DFT results

| formula | space group | system | theory | remark | result |
|---|---|---|---|---|---|
| Co3Ni3Si4 | Pmm2, No. 25 | neutral Ni vacancy (V(Ni)) (next to 2 Co, 3 Ni and 6 Si), simulation box of 30 atoms | r2SCAN+rVV10 | - | average DOS within approximately ±0.4 eV of the Fermi level 0.559 states/eV per atom; near-EF spin polarization -16.57 %; total magnetic moment per cell 7.819 μ_B; largest local spin magnetic moment μ_spin 1.345 μ_B |
| rock-salt ScS | Fm-3m | - | LDA (VWN) | - | average DOS within approximately ±0.4 eV of the Fermi level 0.566 states/eV per atom |
| CaLaAg4Si4 | P4/mmm | As substituting for Si (site 1 of 2), 1 in 16 | DFT-PBEsol | - | average DOS within approximately ±0.4 eV of the Fermi level 0.269 states/eV per atom |
| LiIrPb2O6 | R3, No. 146 | Li-site Mg (Mg(Li)), 1 out of 4 | r2SCAN+SOC | - | average DOS within approximately ±0.4 eV of the Fermi level 0.352 states/eV per atom |
| SrMg6Sn2 | P4/mmm | neutral Mg vacancy (site 3 of 3), 36-atom cell | BEEF-vdW | - | average DOS within approximately ±0.4 eV of the Fermi level 0.358 states/eV per atom |
| La8SnBi4Te3 | R-3m, No. 166 | Bi-site Mo (Mo(Bi)) (site 1 of 2), 1 out of 8 | DFT-r2SCAN | - | average DOS within approximately ±0.4 eV of the Fermi level 0.409 states/eV per atom |
| Ni2InTe | Pbcm, No. 57 | neutral antisite Te on the In sublattice (Te(In)), simulation box of 32 atoms | DFT-HSE06 | - | average DOS within approximately ±0.4 eV of the Fermi level 0.391 states/eV per atom |
| Mg2NiAg | P4/mmm, No. 123 | Ag-site Zn (Zn(Ag)), 1 out of 8 | SG4 | - | average DOS within approximately ±0.4 eV of the Fermi level 0.422 states/eV per atom |
| Zr2Ta2WC5 | Cm, No. 8 | neutral C vacancy (V(C)) (site 3 of 5), simulation box of 30 atoms | vdW-DF2 | - | average DOS within approximately ±0.4 eV of the Fermi level 0.322 states/eV per atom |
| 4H(a)-tantalum diselenide | - | Ta-site Cd (Cd(Ta)) (site 3 of 3), 1 out of 12 | rev-vdW-DF2 | - | average DOS within approximately ±0.4 eV of the Fermi level 0.639 states/eV per atom |
| Mg4RhPd2Au | R-3m, No. 166 | - | DFT-PBEsol | - | average DOS within approximately ±0.4 eV of the Fermi level 0.367 states/eV per atom |
| Ru7IrSi8 | Fmmm, No. 69 | neutral antisite Ir on the Si sublattice (Ir(Si)) (next to 8 Ru), simulation box of 32 atoms | optB88-vdW | doubtful | average DOS within approximately ±0.4 eV of the Fermi level 0.396 states/eV per atom |
| TiSi2NbC4 | P3m1, No. 156 | neutral interstitial O (O(i)), simulation box of 32 atoms | MS0 | - | average DOS within approximately ±0.4 eV of the Fermi level 0.165 states/eV per atom |
| Ba2AgIn2 | C2/m, No. 12 | - | DFT-HSE06 | - | average DOS within approximately ±0.4 eV of the Fermi level 0.462 states/eV per atom |
| RhPt2Zn4 | I4/mmm, No. 139 | - | r2SCAN-L | - | average DOS within approximately ±0.4 eV of the Fermi level 0.282 states/eV per atom |
| Zr3C2Sn | P63/mmc | Sc substituting for Zr (3-fold site), 1 in 18 | DFT-HSE06 | - | average DOS within approximately ±0.4 eV of the Fermi level 0.208 states/eV per atom |
| Al4N2PSb | Cm | - | DFT-HSE06 | doubtful: the cells may differ in a second way, such as a distortion that only some of them made, so their differences needn't come from the stated change | average DOS within approximately ±0.4 eV of the Fermi level 0.125 states/eV per atom |
| MnP-type tungsten phosphide | - | W-site Ag (Ag(W)), 1 out of 16 | optB88-vdW | - | average DOS within approximately ±0.4 eV of the Fermi level 0.475 states/eV per atom |
| Ti3Nb2Al2C3 | R3m | - | DFT (LDA) | - | average DOS within approximately ±0.4 eV of the Fermi level 0.357 states/eV per atom |
| MoNi14Ge | P4/mmm, No. 123 | neutral Ni vacancy (V(Ni)) (site 1 of 5), simulation box of 32 atoms | DFT-PBEsol | - | average DOS within approximately ±0.4 eV of the Fermi level 1.300 states/eV per atom; near-EF spin polarization -29.73 %; total magnetic moment per cell 7.359 μ_B; largest local spin magnetic moment μ_spin 0.683 μ_B |
| TiNb4WC4 | P-1, No. 2 | - | OFR2 | - | average DOS within approximately ±0.4 eV of the Fermi level 0.416 states/eV per atom |
| CrPt6Au | P4/mmm, No. 123 | neutral antisite Cr on the Pt sublattice (Cr(Pt)) (next to 4 Cr and 8 Pt), simulation box of 32 atoms | DFT-r2SCAN | - | average DOS within approximately ±0.4 eV of the Fermi level 0.968 states/eV per atom; near-EF spin polarization 34.41 %; largest local spin magnetic moment μ_spin 2.955 μ_B |
| FeCo3 | P4/nmm, No. 129 | - | DFT-PBEsol | - | average DOS within approximately ±0.4 eV of the Fermi level 1.071 states/eV per atom; near-EF spin polarization -66.48 %; largest local spin magnetic moment μ_spin 2.682 μ_B |
| Ti3VSi8 | C2, No. 5 | Si-site Bi (Bi(Si)) (site 5 of 6), 1 out of 24 | BEEF-vdW | - | average DOS within approximately ±0.4 eV of the Fermi level 0.463 states/eV per atom |
| Ba2Cu6P3 | P-62m, No. 189 | Ba-site Ca (Ca(Ba)), 1 out of 6 | DFT-HSE06 | - | average DOS within approximately ±0.4 eV of the Fermi level 0.131 states/eV per atom |
| CaCr2B6 | Immm, No. 71 | - | WC | - | average DOS within approximately ±0.4 eV of the Fermi level 0.430 states/eV per atom |
| ZrIr3B4 | P6_3/m, No. 176 | Zr-site Hf (Hf(Zr)), x_Hf = 25% | DFT-PBEsol | - | average DOS within approximately ±0.4 eV of the Fermi level 0.274 states/eV per atom |
| La5Cu4P4O4Cl2 | I4/mmm, No. 139 | neutral antisite P on the Cl sublattice (P(Cl)), simulation box of 38 atoms | r2SCAN+SOC | doubtful: a missing or small moment may come from starting with too little spin, or none | average DOS within approximately ±0.4 eV of the Fermi level 0.376 states/eV per atom |
| WPt12 | Im-3, No. 204 | neutral Pt vacancy (V(Pt)), simulation box of 26 atoms | DFT-HSE06 | - | average DOS within approximately ±0.4 eV of the Fermi level 0.744 states/eV per atom |
| Sc3HfSn2C2 | P3m1, No. 156 | neutral C vacancy (V(C)) (next to 3 Hf and 3 Sc), simulation box of 32 atoms | optB88-vdW | - | average DOS within approximately ±0.4 eV of the Fermi level 0.413 states/eV per atom |
| Mg2Ru2P | C2/m, No. 12 | - | DFT-r2SCAN | - | average DOS within approximately ±0.4 eV of the Fermi level 0.337 states/eV per atom |
| Sc3S4 | Cmmm, No. 65 | - | v2-sregTM | - | average DOS within approximately ±0.4 eV of the Fermi level 0.291 states/eV per atom |